Calculated properties

| Crystal | Symmetry | Case | Functional | Remark | Result |
|---|---|---|---|---|---|
| Cu(111) (one adatom) | - | reaction Cu(tfac)* → Cu(tfac)(g) (tfac = trifluoroacetylacetonate) at the added Cu atom (originally bonded to 3 Cu), 1.37 nm² supercell | RPBE//r2SCAN+rVV10 | not checked against measurements | desorption energy of the etch product 1.18 eV |
| Al(C2H5)I2* → AlI2* + C2H5* on Al/Sc-terminated Al3Sc(111) | - | - | r2SCAN+rVV10//rev-vdW-DF2 | the same calculation in rev-vdW-DF2 missed its lab check | activation barrier from the adsorbed reactant 1.12 eV; energy of the transition state relative to the gas-phase reactant -1.29 eV |
| the gas-phase dissociative ionization e⁻ + MeN=CH2 → CH2NCH2⁺ + H + 2 e⁻ | - | parent molecule: N-methylmethanimine | r2SCAN-D4//ωB97X-D3(BJ) | - | thermochemical threshold energy at 0 K 10.44 eV |
| reaction HCOOH* → CHOH* + O* on Rh(211) precovered with 1.7 hfac per nm² | - | 1.78 nm² cell, hfac: hexafluoroacetylacetonate | harmonic transition-state theory on r2SCAN+rVV10//rev-vdW-DF2 | the same calculation in rev-vdW-DF2 missed its lab check on clean surfaces' barriers; the search may have missed a lower arrangement of the layer; the slab's lower magnetic state isn't used | log10 of the forward rate constant in s⁻¹ (200 °C) -0.2; log10 of the forward rate constant in s⁻¹ (300 °C) 2.0; log10 of the forward rate constant in s⁻¹ (400 °C) 3.5; log10 of the backward rate constant in s⁻¹ (300 °C, per site at unit coverages) 3.0 |
| aqueous reaction Hf(OH)3-OSi(OH)3 + HF (Hf–O cleavage, Hf silicate cluster model) | - | 3 additional explicit water molecules, 1 M etchant, pathway in which the metal first binds the incoming group | ωB97M-V/C-PCM//B3LYP-D4 | this method missed its lab check; includes the metal's uptake of water; the metal may hold too few waters; forms with a further bridge, which can be much lower, were left out | Gibbs energy of the reactant complex relative to the separated reactants (25 °C) -72.4 kJ/mol; Gibbs energy of the first transition state relative to the separated reactants (Hf-F forms, 25 °C) -1.2 kJ/mol; Gibbs energy of the first intermediate relative to the separated reactants (with the bond whole and a new group other than water on the metal, 25 °C) -112.7 kJ/mol; Gibbs energy of the second transition state relative to the separated reactants (2 H transfers, 25 °C) -69.1 kJ/mol; Gibbs energy of the second intermediate relative to the separated reactants (with the bond whole and a new group other than water on the metal, 25 °C) -78.3 kJ/mol; Gibbs energy of the third transition state relative to the separated reactants (Hf-O breaks, 25 °C) -38.0 kJ/mol |
| CHCHCHCHCCH* dissociation to CHCCHCHCCH* + H* at the (111) surface of molybdenum | - | - | r2SCAN+rVV10//rev-vdW-DF2 | not checked against measurements | reaction energy (each species adsorbed separately) -1.14 eV |
| gaseous Ru(CO)2(py) | - | name: dicarbonyl(pyridine)ruthenium | ωB97M-V//ωB97X-D3(BJ) | not checked against measurements | adiabatic electron affinity 0.96 eV |
| the gas-phase dissociation InMe(OEt) → InMe + OEt | - | - | ωB97M-V//ωB97X-D3(BJ) | not checked against measurements; a structure keeps a stray imaginary mode | bond dissociation energy at 0 K 1.77 eV |
| wurtzite gallium mononitride | P63mc | interstitial tungsten atom, total spin moment of 2 μB in the +2 charge state and 1 μB in the +1 charge state, with a metastable structure in the +1 charge state | HISS | this method missed its lab check | transition level above valence band (+2/+1) 3.33 eV; transition level below conduction band (+2/+1) 0.73 eV |
| amorphous InGaZnO4 of low density (4.75 g/cm³) | - | metal with the most spin at interstitial H (charge 0; with a neutral H atom or a hole on O) | LAK on r2SCAN geometries | a learned potential made the glass; the isotropic part lacks core polarization; such forms are almost never the stable ones; some sites aren't minima in HSE06; most sites ionize in HSE06 | isotropic ⁶⁷Zn hyperfine coupling (mean over 7 sites where that is Zn) -49.0 MHz; isotropic ⁶⁷Zn hyperfine coupling (lowest of 7 sites where that is Zn) -78.0 MHz; isotropic ⁶⁷Zn hyperfine coupling (highest of 7 sites where that is Zn) 17.0 MHz; scatter (1σ) of the isotropic ⁶⁷Zn hyperfine coupling (over 7 sites where that is Zn) 36 MHz |
| ordered Hf0.5Zr0.5O2 | Cmmm | zinc substitutional on zirconium | DD-RSH-CAM | - | distance from the Zn atom to its nearest neighbour, O (charge +3) 1.86 Å; displacement of the Zn atom from the lattice site (charge +3) 1.49 Å; distance from the Zn atom to its nearest neighbour, O (charge +2) 1.88 Å; displacement of the Zn atom from the lattice site (charge +2) 1.18 Å; distance from the Zn atom to its nearest neighbour, O (charge -1) 2.08 Å; displacement of the Zn atom from the lattice site (charge -1) 0.13 Å |
| Si(111):H, one H on each top Si atom, after substituting Br for 7.8 H per nm² | - | removal of one surface atom as SiBr(g), 1.15 nm² supercell | RPBE//r2SCAN+rVV10 | not checked against measurements; an upper bound | removal energy (at the easiest site found, with any ligands taken from the surface) 4.65 eV |
| an O vacancy in amorphous In-Ga-Zn oxide (In:Ga:Zn = 3:1:2) | - | 168-atom sample no. 3 | HSE06 (relaxed in HSE06) | a learned potential made the glass; not checked against measurements; the RPA puts such levels lower in energy | transition level below conduction band (+2/0, between each charge's most stable site) -0.32 eV |
| gaseous PtS⁺ | - | cation of: platinum monosulfide | ωB97M-V//ωB97X-D3(BJ) | - | ground-state spin multiplicity 4 |
| a single Ir adatom on Ir(111) with Ga in a quarter of its top layer | - | - | r2SCAN+rVV10 | the added element's arrangement is assumed | distance to the nearest Ir atom (at the easiest hop's saddle) 2.40 Å; height above the clean surface's outermost atom (at the easiest hop's saddle) 1.68 Å; Bader charge (at the easiest hop's saddle) -0.17 e; magnitude of its Hirshfeld spin moment (at the easiest hop's saddle) 1.22 μB |
| the reaction CHNH2* → CHNH* + H* on Si-terminated CoSi2(111) | - | - | harmonic transition-state theory on optB88-vdW//rev-vdW-DF2 | the same calculation in rev-vdW-DF2 missed its lab check on barriers | log10 of the forward rate constant in s⁻¹ (200 °C) 6.1; log10 of the forward rate constant in s⁻¹ (300 °C) 7.6; log10 of the forward rate constant in s⁻¹ (400 °C) 8.6; log10 of the backward rate constant in s⁻¹ (300 °C, per site at unit coverages) 4.0 |
| amorphous In-Ga oxide (In:Ga = 3:1) | - | In atom (bonded to 6 O at 2.06 to 2.25 Å), defect-free, quenched sample 1 | r2SCAN meta-GGA | such values missed their lab check, which had only other elements; a learned potential made the glass; the sign means little, as η is near 1 | quadrupole coupling C_Q of ¹¹⁵In 173 MHz; field-gradient asymmetry η 0.92 |
| fcc metallic silver | - | O_i diffusion, path: the lowest for long-range travel | RPBE | a doubtful electronic state; the same calculation in PBEsol missed its lab check | lowest principal value of the saddle's elastic dipole less the ground state's orientation average (positive if it expands the crystal) -2.9 eV; middle principal value of the saddle's elastic dipole less the ground state's orientation average (positive if it expands the crystal) 3.7 eV; highest principal value of the saddle's elastic dipole less the ground state's orientation average (positive if it expands the crystal) 3.7 eV |
| SiH3(NMe2) adsorbed on bare RuAl(110) | - | molecularly adsorbed at 1.00 per nm² | r2SCAN+rVV10 | at best metastable, as a reacted form is lower in r2SCAN+rVV10 | shortest bond from adsorbate N to surface Ru 2.31 Å; largest change in Si-N bond length on adsorption 0.075 Å; largest change in C-N bond length on adsorption 0.037 Å |
| Mo-substitutional Au in freestanding ML 2H-MoSe2 | - | - | HSE06 hybrid DFT | such sites, shapes and spins missed their lab check | Bader charge of the Au atom (charge 0) 0.04 e; distance from the Au atom to its nearest neighbour, Se (charge -1) 2.45 Å; Bader charge of the Au atom (charge -1) 0.04 e; distance from the Au atom to its nearest neighbour, Se (charge -2) 2.45 Å; Bader charge of the Au atom (charge -2) 0.07 e |
| Ru(0001), with a quarter layer of O in hcp hollows (2×2) | - | O atom (in Cl3MoO; bonded to Mo) of reacted MoOCl4 (split into Cl3MoO (on O and Ru) and Cl (on Ru)), coverage 0.99 per nm² | PBEsol ΔSCF on r2SCAN+rVV10 geometries | not checked against measurements; other products may be lower | core-level O 1s binding-energy shift (relative to O bonded to Mo in gaseous MoOCl4, after adding the adsorbate-free surface's work function) -3.54 eV |
| Ni_N in free-standing monolayer h-BN | - | - | dielectric-dependent range-separated hybrid r2SCAN | the conduction band edge is a weakly bound state; such values missed their lab check | transition level below conduction band (+1/0) 4.36 eV; transition level below conduction band (0/-1) 1.42 eV |
| one Ru atom on free-standing monolayer 1H-TaS2 with O in place of one S of the upper face | - | - | rev-vdW-DF2 | not checked against measurements | barrier to pass through the sheet from its deepest site 3.57 eV |
| aqueous cleavage of the Si-F bond of Si(OSiH3)(OH)2-F (a cluster model of fluorinated SiO2) by OH⁻ | - | 1 M etchant, 3 more waters treated explicitly, associative channel, distinct from the lowest-lying path found | ωB97M-V/SMD//B3LYP-D4 | this method missed its lab check | Gibbs energy barrier at 25 °C (largest rise from the reactants or any minimum reached first) 59.4 kJ/mol |
| 4H-SiC(000-1) with single-bilayer steps and hydrogen passivation everywhere but the reaction site | - | reaction H2O(g) → OH* + H* (dissociative adsorption; OH goes to the Si atom and H to the C atom) at an atom of a step's edge and a top atom bonded to it (bare Si and bare C), 2.62 nm² supercell | RPBE//r2SCAN+rVV10 | not checked against measurements | adsorption energy before reaction (negative if bound) -0.31 eV; reaction energy (from the separated reactants to the product) -3.10 eV |
| HfOsGe | P-62m | r2SCAN structure | LAK | - | ballistic conductance per area (across the (0001) plane) 0.752 ×10¹⁵ S/m²; ballistic conductance per area (across the (10-10) plane) 0.232 ×10¹⁵ S/m²; ballistic conductance per area (across the (11-20) plane) 0.231 ×10¹⁵ S/m²; ballistic conductance per area (across the (10-11) plane) 0.655 ×10¹⁵ S/m² |
| gas-phase reaction GeH4 → GeH2 + H2 | - | - | transition-state theory on r2SCAN-D4//PBE0-D3(BJ) | not checked against measurements | log10 of the high-pressure rate constant in s⁻¹ (200 °C) -7.0; log10 of the high-pressure rate constant in s⁻¹ (300 °C) -3.2; log10 of the high-pressure rate constant in s⁻¹ (400 °C) -0.6 |
| a-SiO2 surface at a coverage of 4.1 OH/nm² | - | band of the symmetric Si-Cl stretch of Cl bonded to Si (one mode per cell) at the reacting site after the step O-H* + Si2Cl6 → O-Si(SiCl3)Cl2* + HCl (SiCl3 = trichlorosilyl), 1.5 nm² surface cell | DFT (PBEsol) | one small patch, and a learned potential made the glass; the product may have lower forms | mean length of the stretching bonds 2.044 Å |
| Ta(HN(CH3)2)(N(CH3)2)3N adsorbed on N-terminated ε-TaN(10-11) | - | - | rev-vdW-DF2 | this method missed its lab check | formation energy (against Ta(s), CH4(g), NH3(g) and H2(g)) 1.83 eV |
| benzaldehyde adsorbed on W(110), with half a layer of O in threefold hollows (2×1) | - | molecularly adsorbed at 0.88 per nm² | rev-vdW-DF2 | not checked against measurements | adsorption energy (negative if bound) -1.63 eV |
| nickel monoaluminide (NiAl) | Pm-3m | randomly distributed substitutional Al on Ni sites, Ni-site fraction 24%, overall site fraction 11.8/100, no phonons, direction-averaged | r2SCAN + Kubo-Greenwood on PBEsol geometries | not checked against measurements; a cell changed shape, which a film might not allow | residual resistivity 43.9 μΩ cm; residual resistivity per defect concentration 3.7 μΩ cm per % of sites |
| gaseous Al(SiH3)(CH3)Cl | - | - | ωB97X-D3(BJ) | - | dipole moment 1.93 D |